First-principles data

## Sn diffusion in the Rh bulk
RPBE results
remark: the same calculation in r2SCAN missed its lab check
excess energy of Sn on a substitutional site over the most favorable Sn configuration there: 0.00 eV
energy of the Sn_Rh–v_Rh pair above the most favourable Sn configuration there: 1.39 eV